Li4Fe3CoAs4 [P-42m]; r²SCAN; largest atomic moment: 3.04 μB; magnetisation: 0.06 T; size of the spin polarisation at Fermi level: 99 %